Computed values

When Lu1 Nb1 O6 Pb2 (R3, no. 146) is calculated with r²SCAN, the volume is 14.4 Å^3/atom.

We ran r2SCAN+rVV10 on Br12 Cs4 Sn3 (R-3m, no. 166) and found that its net spin moment is 0.00 Bohr magnetons per atom.

We ran DD-r2SCANH with spin-orbit coupling on H1 Lu1 Mo1 O5 (P-1, no. 2) and found that its DD-r2SCANH minimum direct gap minus fundamental gap is 0.10 eV.

We ran PBE on Cl4 Cu1 Na1 Rb2 (Fddd, no. 70) and found that its volume is 31.5 Å^3/atom.

We ran r²SCAN on Os1 Si1 Ta1 (Pnma, no. 62) and found that its modulus of rigidity is 125 GPa and its Young's modulus is 326 GPa.

We ran r²SCAN on Al5 Rh6 Si2 (R-3m, no. 166) and found that its ρ_calc is 7.57 g/cm^3, its signed distance to the hull of all other phases (positive above) is 46 meV per atom, its cohesive energy of the solid is 5.59 eV/atom and its density of states at the Fermi energy is 0.26 per eV per atom.

We ran r2SCAN+U on Ba1 Ni1 O2 (Fdd2, no. 43) and found that its theoretical E_g (direct) is 2.71 eV.

When B1 Na1 O6 Si2 (P1, no. 1) is calculated with r²SCAN, the r2SCAN electronic dielectric constant is 2.38.

We ran r²SCAN on Ca1 Li2 Mg1 N2 (I-42d, no. 122) and found that its ρ_calc is 2.44 g/cm^3, its signed distance to the hull of all other phases (positive above) is 49 meV per atom and its cohesive energy of the solid is 3.48 eV/atom.

We ran r²SCAN on Ag1 F3 Pd1 (I4/mcm, no. 140) and found that its highest magnetic moment on any atom is 1.26 μ_B, its volume magnetization μ_0M is 0.00 T and its energy of the lowest non-ferromagnetic order relative to the ferromagnetic state is -258 meV per magnetic atom.

We ran r²SCAN on Na1 O6 Os1 Rh2 (C2/m, no. 12) and found that its highest magnetic moment on any atom is 1.32 μ_B, its volume magnetization μ_0M is 0.26 T and its energy of the lowest non-ferromagnetic order relative to the ferromagnetic state is 0.0 meV per magnetic atom.

We ran r2SCAN+U on Cr1 F6 K1 Ni1 (Imma, no. 74) and found that its volume is 14.7 Å^3/atom.

We ran r2SCAN0 on ABW-type CsAlSiO4 and found that its formation energy per atom is -3.10 eV/atom.

When Cu2 F2 O1 (Fddd, no. 70) is calculated with r²SCAN, the ρ_calc is 4.12 g/cm^3, the signed distance to the hull of all other phases (positive above) is 63 meV per atom and the cohesive energy of the solid is 3.82 eV/atom.

When CsYBr3 (P63/mmc) is calculated with r2SCAN+rVV10, the formation energy per atom is -1.93 eV/atom.

When Mo1 N2 Rb1 (R-3m, no. 166) is calculated with PBE, the modulus of rigidity is 79 GPa and the Young's modulus is 195 GPa.